DFT results

| Compound | System | Theory | Remark | 0/-1 trap level above the valence band edge of amorphous SiO₂ [eV] | (0/-1) charge transition level below the CBM of amorphous SiO₂ [eV] |
|---|---|---|---|---|---|
| La on Si's site near the interface of SiO2 on the polar faces of 4H-SiC | 0.9 Å into the 4H-SiC from interface 2, the C face, (000-1), of 4H-SiC against SiO2, at a site bonded to 4 C | HSE | one site in one model; includes a wider rearrangement of the stack | 4.20 | 3.27 |